Crystal, System, Theory, Remark, Result
second intermediate in the aqueous cleavage of the Ge-Cl bond of Ge(OH)3-Cl by H3PO4, "3 further explicit waters, etchant at 1 mol/L, associative path; at this point: adduct", ωB97M-V/SMD//B3LYP-D4, -, Wiberg bond order between the central Ge and the leaving Cl 0.61; intrinsic atomic orbital (IAO) charge on the Ge center 1.63 e; IAO charge q(Cl) of the leaving atom -0.47 e
H dissociation step AlH(N(CH3)3)(ad) → Al(N(CH3)3)(ad) + H(ad) on the Al/Ir-terminated IrAl(110) slab, -, harmonic transition-state theory on r2SCAN+rVV10//rev-vdW-DF2, the same calculation in rev-vdW-DF2 missed its lab check on barriers, "log10 of the site-normalized backward rate constant in s⁻¹ at unit coverages, 300 °C 9.6"
the reaction NbF5(g) + 2 SiCl4(g) + 13/2 H2(g) → NbSi2(s) + 8 HCl(g) + 5 HF(g), -, RPBE//rev-vdW-DF2, "this method missed its lab check, putting depositions too far uphill", E_elec(products) − E_elec(reactants) 8.55 eV; ΔG at 200 °C with each gas at 1 bar 6.24 eV; ΔG at 300 °C with each gas at 1 bar 5.69 eV; ΔG at 400 °C with each gas at 1 bar 5.15 eV
clean W(110), "O atom (bonded to 3 W of the surface) of the adsorbed product of the step MoO2Cl2 → MoOCl2* + O*, at a coverage of 0.88/nm²", r2SCAN ΔSCF on r2SCAN+rVV10 geometries, "its lab check passed, but had no case like this; the product may have lower forms", "E_B(O 1s) (E_F = 0, calibrated to one experimental line) 530.48 eV"
AlN(0001) with three NH2 and one NH3 per four surface Al atoms, "reaction N-H* + Mo(cht)(CO)3 → N-Mo(CO)3(cht·H)* (Mo(cht)(CO)3 = tricarbonyl(cycloheptatriene)molybdenum), A = 1.00 nm² per cell", HSE06-D3(BJ)//r2SCAN+rVV10, r2SCAN+rVV10 missed its lab check on barriers; the polar slab has an unscreened field, E_a from the adsorbed state 2.93 eV; ΔE‡ relative to the separated reactants 2.19 eV
α-cristobalite SiO2(101) with single silanols (one OH per surface Si) at 4.9 per nm², "reaction OH* + MeSO3H → O3SMe* + H2O (surface group's replacement), A = 1.63 nm² per surface cell", transition-state theory on ωB97M-V//r2SCAN+rVV10, not checked against measurements, common logarithm of the rate constant in s⁻¹ for the adsorbed reactant to cross the barrier at 400 °C 5.6
low-density a-InGaZnO4 model with ρ = 5.53 g·cm⁻³, "Ga atom (bonded to 4 O; 4.00 Å from the defect) at interstitial H (charge +1; as a hydroxyl; nearest metals Ga at 2.3 Å, In at 2.8 Å, In at 2.9 Å, In at 3.2 Å and In at 3.3 Å)", r2SCAN, such values missed their lab check; a learned potential made the glass, quadrupole interaction constant C_Q of the ⁷¹Ga nucleus 18.0 MHz; EFG asymmetry parameter η 0.12
the reaction Sc(N(CH3)2)* + H* → Sc* + HN(CH3)2* on Al/Sc-terminated Al3Sc(111), -, RPBE//rev-vdW-DF2, this method puts whole depositions too far uphill, Δ_rE for separately adsorbed species 0.74 eV
"STHs (O-O peroxide defect, q = +2) in a-In-Ga-O (In/Ga = 3/1)", "within a few Å of a VBM O site, initial bonds: O–In 2.03 Å, O–In 2.05 Å, O–In 2.21 Å", HSE06 (relaxed in HSE06), "a learned potential made the glass; not checked against measurements, and a related check on crystals missed; one site in one model; a lower form of another sort isn't counted", effective electron–electron correlation energy U -0.88 eV
Zr2Al2O7 glass, one He atom, transition-state theory on rev-vdW-DF2 on r2SCAN+rVV10 geometries, not checked against measurements; a learned potential made the glass; uncertain by an order of magnitude or more; a real film may be far more permeable, "5-cell median of log₁₀ permeability at 25 °C in the dilute limit, with permeability in mol·m/(m²·s·Pa) -48.5; 5-cell median of log₁₀ permeability at 200 °C in the dilute limit, with permeability in mol·m/(m²·s·Pa) -35.6; 5-cell median of log₁₀ permeability at 400 °C in the dilute limit, with permeability in mol·m/(m²·s·Pa) -29.1"
the gas-phase dissociative ionization e⁻ + Ta(NEt2)2 → Ta(NEt2)⁺ (rearranged) + NEt2 + 2 e⁻, -, ωB97M-V//ωB97X-D3(BJ), not checked against measurements; a ground state's spin is unsure, thermochemical threshold at 0 K 10.37 eV
"SnO2 (tetragonal, P42/mnm) with 4.17% Sb occupancy of the Sn site (1.1×10²¹ cm⁻³)", "periodic neutral impurities, r2SCAN lattice of the undoped host", r2SCAN, not checked against measurements, average relative lattice constant change expected on relaxing the supercell 0.184 %; lattice strain Δc/c₀ at zero stress 0.229 %; relative linear expansion perpendicular to c expected on cell optimization 0.161 %; doping-induced linear strain coefficient β (ε = βN) 1.60 Å3; computed ΔE_g from dopant-induced strain only -0.066 eV
bare Ru(0001), "reaction HfCp(NMe2)3 → Hf(C5H5)(NMe2)2* + NMe2* (HfCp(NMe2)3 = (cyclopentadienyl)tris(dimethylamido)hafnium) at a full inhibitor layer of ethanethiol (bound by EtSH → C2H5S* + ½ H2; 6.3 per nm²), less one molecule per cell,, 1.57 nm² cell, gas at 10 Pa", transition-state theory on rev-vdW-DF2//r2SCAN+rVV10, "not checked against measurements; from a constrained structure, not a true saddle; the final products' energy is unknown; with estimated vibrations", "log10 of the net turnover frequency in s⁻¹ at 150 °C, neglecting competing reactions -55.7; log10 of the net turnover frequency in s⁻¹ at 250 °C, neglecting competing reactions -46.4; log10 of the net turnover frequency in s⁻¹ at 350 °C, neglecting competing reactions -40.1"
bare monoclinic HfO2(-111), "O atom (bonded to N, and to Hf of the surface) of intact adsorbed N2O, coverage 0.76 per nm²", r2SCAN on r2SCAN+rVV10 geometries, -, atoms-in-molecules (AIM) charge on O in the ground state -0.42 e
"initially bare Si0.5Ge0.5(100), with buckled dimers (p(2×2)), after adsorbing 8.2 Br per nm²", "removal of one surface atom as GeBr4(g), surface area of 1.23 nm² per cell", rev-vdW-DF2//r2SCAN+rVV10, "not checked against measurements; a rebuilt layer, which a real surface needn't reach; an upper bound; one random arrangement of the alloy", "energy required for removal at the least strongly held site found, any ligands being taken from the surface 2.95 eV"
In_Ru defect 0.2 Å beneath the CsCl-type RuSi(110) surface with mixed Ru/Si termination, In does not stay on-site when relaxed, r2SCAN+rVV10 on rescaled rev-vdW-DF2 geometries, the same calculation in rev-vdW-DF2 missed its lab check on pure metals, ΔE for host + InH3(g) → host with In in place of one Ru + 3/2 H2(g) + Ru(s) -0.78 eV; segregation energy relative to the equivalent site 4.2 Å below the surface (negative if this site is favored) -3.54 eV
the gas-phase ion-pair formation e⁻ + WHF2 → WHF⁺ + F⁻ + e⁻, -, B2GP-PLYP-D3(BJ)//ωB97X-D3(BJ), not checked against measurements; a ground state's spin is unsure, thermochemical threshold at 0 K 10.79 eV
the bcc Mo(110) / 2 atomic planes of hcp Ti(0001) / bcc Mo(110) junction, "listed from the bottom up, matched at 15:14:15 surface cells, strained by up to 0.9%, close-packed rows parallel", PBEsol, the same calculation in r2SCAN missed its lab check; an idealized interface; a layer is distorted or partly rebuilt, W_ad of the Ti/upper Mo interface 5.17 J m-2
"fluorinated rutile SnO2(110) surface with 4.7 terminal and 4.7 bridging F atoms per nm², in which 1.6 O atoms per nm² are then each replaced by 2 F", "reaction O(surface) + F2(g) → 2 F(surface) + 1/2 O2(g), surface area of 1.29 nm² per cell", RPBE//r2SCAN+rVV10, "not checked against measurements; a rebuilt layer, which a real surface needn't reach; sensitive to the slab's thickness", mean ΔE_rxn from zero up to this coverage -2.92 eV
adsorbed Al(acac)(CH3)2 on molybdenum (111), acac: acetylacetonate, rev-vdW-DF2, -, shortest adsorbate-to-substrate Al–Mo bond distance 2.71 Å; shortest adsorbate-to-substrate C–Mo bond distance 2.20 Å; shortest adsorbate-to-substrate O–Mo bond distance 2.11 Å; intra-adsorbate Al–C bond length 2.17 Å; longest C–C bond in the adsorbed species 1.51 Å; largest C-O bond length inside the adsorbate 1.43 Å
clean Cu(111), "reaction BuPO3H2 → O2P(OH)Bu* + H* (by O-H scission; BuPO3H2 = butylphosphonic acid), in-plane cell area 1.48 nm², pressure of the gas 10 Pa", transition-state theory on rev-vdW-DF2//r2SCAN+rVV10, this method missed its lab check on sticking probabilities; assumes that the H is carried off, "log10 of the net turnover frequency in s⁻¹ at 150 °C, neglecting competing reactions 3.9; log10 of the net turnover frequency in s⁻¹ at 250 °C, neglecting competing reactions 3.0; log10 of the net turnover frequency in s⁻¹ at 350 °C, neglecting competing reactions 2.4; log10 of the net turnover frequency in s⁻¹ at 450 °C, neglecting competing reactions 1.9"
β-Si3N4(0001) with 6.0 NH2 and 6.0 NH per nm², "reaction N-H* + GaEt3 → N-GaEt2* + C2H6 (first ligand exchange), 1.50 nm² cell", rev-vdW-DF2//r2SCAN+rVV10, not checked against measurements, "ΔE_ads before reaction (negative if bound) -0.99 eV; overall reaction energy, from separated reactants to separated products -0.89 eV; energy of the separated products relative to the separated reactants, at the best site found -0.95 eV; product-complex energy relative to the separated reactants (products adsorbed, not yet desorbed) -1.12 eV; E_des of the gaseous product 0.23 eV"
decomposition of adsorbed Ta(CH3)2(NH2)Cl2 to adsorbed Ta(CH3)2(NH)Cl2 and adsorbed H on the nitrogen-terminated (10-11) face of ε-TaN, -, harmonic transition-state theory on r2SCAN+rVV10//rev-vdW-DF2, the same calculation in rev-vdW-DF2 missed its lab check on barriers; a reactant or product has no intact minimum, log10 of the forward rate coefficient in s⁻¹ at 200 °C 2.9; log10 of the forward rate coefficient in s⁻¹ at 300 °C 4.9; log10 of the forward rate coefficient in s⁻¹ at 400 °C 6.4
"4H-SiC(0001), with one H on each top Si atom, after adsorbing 2.0 O per nm²", "reaction 1/2 O2(g) → O(surface), surface area of 0.98 nm² per cell", HSE06//r2SCAN+rVV10, "r2SCAN+rVV10 missed its lab check on metals; a rebuilt layer, which a real surface needn't reach; on the hexagonally stacked one of this polytype's two terraces", mean ΔE_rxn from zero up to this coverage -3.40 eV; mean energy change of the reaction on going from 1.0 nm⁻² to this coverage -3.47 eV